Within rev-vdW-DF2//r2SCAN+rVV10, the reaction Mo(MeCp)(CO)2(NO) → O* + C8H7MoNO2* (Mo(MeCp)(CO)2(NO) = dicarbonyl(methylcyclopentadienyl)(nitrosyl)molybdenum) at a full inhibitor layer of aniline (bound by aniline → C6H6N* + ½ H2; 2.6 per nm²) on clean Mo(110) surface (in-plane cell area 1.54 nm²) (remark: not checked against measurements; other bonds change too; the inhibitors move aside, over an unknown barrier) is found to have a transition-state energy relative to the separated reactants of 0.00 eV, an energy barrier with respect to the adsorbed state of 0.61 eV and an ETS(inhibited) − ETS(uninhibited), each at its best site of 6.15 eV.
The reaction O-H* + Hf(NMe2)4 → O-Hf(NMe2)3* + HNMe2 (Hf(NMe2)4 = tetrakis(dimethylamido)hafnium) at a full inhibitor layer of (dimethylamino)dimethyl(octyl)silane (bound by SiMe2(nOct)(NMe2) + H* → SiC10H23* + C2H7N; 2.8 per nm²) on a-SiO2 with a surface OH coverage of 4.1 per nm² (in-plane cell area 1.45 nm²) was studied in r2SCAN+rVV10 (remark: not checked against measurements; a higher saddle may lie on the way; an unconfirmed saddle; one patch of a glass that a learned potential made; the slab has a lower form), where its transition-state energy relative to the separated reactants equals 1.69 eV and its energy barrier with respect to the adsorbed state equals 2.71 eV.
The reaction [C11H19O2]* + Mo(CO)6 → [C11H19O2]Mo(CO)5* + CO at a full inhibitor layer of 2,2,6,6-tetramethyl-3,5-heptanedione (enol) (bound by Hthd → C11H19O2* + ½ H2; 1.7 per nm²) on bare TiN(100) (1.78 nm² cell) was studied in r2SCAN+rVV10 (remark: not checked against measurements; from a constrained structure, not a true saddle), where its transition-state energy relative to the separated reactants equals 1.68 eV.
Within optB88-vdW//r2SCAN+rVV10, the reaction O-H* + MoO2Cl2 → O-MoO2Cl* + HCl at a full inhibitor layer of butylphosphonic acid (bound by BuPO3H2 → PC4H10O3* + H*; 2.8 per nm²) on Co native oxide surface model: wurtzite CoO(0001), 5.7 OH/nm², all bridging (in-plane cell area 1.40 nm²) (remark: not checked against measurements; an unconfirmed saddle; its electronic state is in doubt; this method nearly closes the oxide's gap) is found to have a transition-state energy relative to the separated reactants of -0.48 eV, an energy barrier with respect to the adsorbed state of 0.76 eV and an ETS(inhibited) − ETS(uninhibited), each at its best site of 0.95 eV.
The reaction [C6H5FN]* + HfCl4 → Cl* + [C6H5FN]HfCl3 at a full inhibitor layer of FC6H4NH2 (bound by FC6H4NH2 + OH* → C6H5NF* + H2O; 3.3 per nm²), less one molecule per cell, on a-HfO2 with a surface OH coverage of 6.7 per nm² (in-plane cell area 1.19 nm²) was studied in HSE06-D3(BJ)//r2SCAN+rVV10 (remark: not checked against measurements; from a constrained structure, not a true saddle; one patch of a glass that a learned potential made), where its transition-state energy relative to the separated reactants equals -1.34 eV and its energy barrier with respect to the adsorbed state equals 1.69 eV.
The reaction O-H* + Hf(NMe2)4 → O-Hf(NMe2)3* + HNMe2 (Hf(NMe2)4 = tetrakis(dimethylamido)hafnium) at a full inhibitor layer of bis(dimethylamino)dimethylsilane (bound by SiMe2(NMe2)2 + H* → SiC4H12N* + C2H7N; 2.0 per nm²), less one molecule per cell, on model native oxide of Mo: a-MoO3, 4.1 OH nm⁻² (in-plane cell area 1.46 nm²) was studied in HSE06-D3(BJ)//r2SCAN+rVV10 (remark: not checked against measurements; from a constrained structure, not a true saddle; its electronic state is in doubt; one patch of a glass that a learned potential made), where its transition-state energy relative to the separated reactants equals -1.53 eV and its energy barrier with respect to the adsorbed state equals 0.43 eV.
Within optB88-vdW//r2SCAN+rVV10, the reaction MoCl5 → MoCl4* + Cl* at a full inhibitor layer of trimethoxy(propyl)silane (bound by Si(nPr)(OMe)3 → SiC6H15O3* + ½ H2; 1.4 per nm²), less one molecule per cell, on bare Co(0001) (1.47 nm² cell) (remark: not checked against measurements; an unconfirmed saddle; its electronic state is in doubt) is found to have a transition-state energy relative to the separated reactants of -4.05 eV and an energy barrier with respect to the adsorbed state of 0.22 eV.
The reaction [C8H18O3P]H* + Hf(NMe2)4 → [C8H18O3P]Hf(NMe2)3* + HNMe2 (Hf(NMe2)4 = tetrakis(dimethylamido)hafnium) at a full inhibitor layer of octylphosphonic acid (bound by OctPO3H2 → PC8H18O3* + ½ H2; 5.7 per nm²) on clean Ru(0001) surface (in-plane cell area 1.57 nm²) was studied in rev-vdW-DF2//r2SCAN+rVV10 (remark: not checked against measurements; a lower path may exist; an inhibitor lifts off the surface, over an unknown barrier; from a constrained structure, not a true saddle), where its transition-state energy relative to the separated reactants equals 9.78 eV and its energy barrier with respect to the adsorbed state equals 10.30 eV.
Within r2SCAN+rVV10, the reaction [C6H5N]H* + Hf(NMe2)4 → [C6H5N]Hf(NMe2)3* + HNMe2 (Hf(NMe2)4 = tetrakis(dimethylamido)hafnium) at a full inhibitor layer of aniline (bound by aniline → C6H6N* + ½ H2; 3.9 per nm²), less one molecule per cell, on clean Cu(100) surface (in-plane cell area 1.01 nm²) (remark: not checked against measurements) is found to have a transition-state energy relative to the separated reactants of 0.24 eV, an energy barrier with respect to the adsorbed state of 1.32 eV, a ΔEr for forming the adsorbed products from the non-interacting reactants of -0.61 eV and a net reaction energy with reactants and products at infinite separation of 0.19 eV.
Within rev-vdW-DF2//r2SCAN+rVV10, the reaction TaCl5 → TaCl4* + Cl* at a full inhibitor layer of aniline (bound by aniline → C6H6N* + ½ H2; 2.7 per nm²) on clean W(110) surface (in-plane cell area 1.48 nm²) (remark: not checked against measurements; an unconfirmed saddle) is found to have a transition-state energy relative to the separated reactants of -0.99 eV, an energy barrier with respect to the adsorbed state of 0.07 eV and an ETS(inhibited) − ETS(uninhibited), each at its best site of 2.99 eV.
Within r2SCAN+rVV10, the reaction O-[C3H9Si]* + Ru(EtCp)2 → O-Ru(EtCp)* + [C3H9Si]EtCp (Ru(EtCp)2 = bis(ethylcyclopentadienyl)ruthenium) at a full inhibitor layer of (dimethylamino)trimethylsilane (bound by SiMe3(NMe2) + H* → SiC3H9* + C2H7N; 3.3 per nm²) on Si0.5Ge0.5(100) with Si–Ge dimers each carrying OH on the Si and H on the Ge, the OH alternating sides along the row (in-plane cell area 1.22 nm²) (remark: not checked against measurements; from a constrained structure, not a true saddle; one random arrangement of the alloy) is found to have a transition-state energy relative to the separated reactants of 6.13 eV and an energy barrier with respect to the adsorbed state of 6.70 eV.
Within rev-vdW-DF2//r2SCAN+rVV10, the reaction Mo(CO)6 → Mo(CO)5* + CO at a full inhibitor layer of trimethoxy(phenyl)silane (bound by SiPh(OMe)3 + H* → SiC8H11O2* + CH4O; 1.8 per nm²), less one molecule per cell, on amorphous Al2O3 with 7.2 OH per nm² (1.11 nm² cell) (remark: not checked against measurements; one patch of a glass that a learned potential made; the slab has a lower form) is found to have a transition-state energy relative to the separated reactants of 0.56 eV, an energy barrier with respect to the adsorbed state of 1.21 eV, a ΔEr for forming the adsorbed products from the non-interacting reactants of 0.08 eV and a net reaction energy with reactants and products at infinite separation of 0.10 eV.
The reaction O-H* + Ru(EtCp)2 → O-Ru(EtCp)* + EtCpH (Ru(EtCp)2 = bis(ethylcyclopentadienyl)ruthenium) at a full inhibitor layer of butanethiol (bound by BuSH + OH* → C4H9S* + H2O; 5.5 per nm²), less one molecule per cell, on hydroxylated wurtzite ZnO(0001), with 5.6 bridging OH per nm² (1.44 nm² cell) was studied in HSE06-D3(BJ)//r2SCAN+rVV10 (remark: not checked against measurements; from a constrained structure, not a true saddle; the polar slab has an unscreened field), where its transition-state energy relative to the separated reactants equals 4.33 eV, its energy barrier with respect to the adsorbed state equals 4.89 eV and its ETS(inhibited) − ETS(uninhibited), each at its best site equals 3.35 eV.
The reaction Ru(C5H5)* + H2 → RuH* + CpH on amorphous Ta2O5 with 4.7 OH per nm², carrying the product of O-H* + RuCp2 → O-Ru(C5H5)* + CpH (1.27 nm² cell) was studied in ωB97M-V//r2SCAN+rVV10 (remark: not checked against measurements; from a constrained structure, not a true saddle; one patch of a glass that a learned potential made; the reference surface relaxed to a lower form; the slab has a lower form), where its transition-state energy relative to the separated reactants equals 0.35 eV.
The reaction [C2H6N]* + HfCl4 → Cl* + [C2H6N]HfCl3 at a full inhibitor layer of bis(dimethylamino)dimethylsilane (bound by SiMe2(NMe2)2 → SiC4H12N* + C2H6N*; 1.3 per nm²) on bare cubic TaN(100), distorted (1.54 nm² cell) was studied in optB88-vdW//r2SCAN+rVV10 (remark: not checked against measurements; from a constrained structure, not a true saddle; its electronic state is in doubt; the ideal slab's distortion is peculiar to this cell; the true top may be higher), where its transition-state energy relative to the separated reactants equals -0.33 eV and its energy barrier with respect to the adsorbed state equals 1.20 eV.
Within optB88-vdW//r2SCAN+rVV10, the reaction N-H* + Hf(NMe2)4 → N-Hf(NMe2)3* + HNMe2 (Hf(NMe2)4 = tetrakis(dimethylamido)hafnium) at a full inhibitor layer of octylphosphonic acid (bound by OctPO3H2 + NH2* → PC8H18O3* + NH3; 4.3 per nm²), less one molecule per cell, on amorphous Si3N4 with 4.3×10¹⁴ cm⁻² NH2 and 4.3×10¹⁴ cm⁻² NH (in-plane cell area 1.16 nm²) (remark: not checked against measurements; from a constrained structure, not a true saddle; its edge-sharing tetrahedra may be unusually reactive; one patch of a glass that a learned potential made; the reference layer relaxed to a lower form; the slab has a lower form) is found to have a transition-state energy relative to the separated reactants of 4.62 eV, an energy barrier with respect to the adsorbed state of 5.55 eV and an ETS(inhibited) − ETS(uninhibited), each at its best site of 5.56 eV.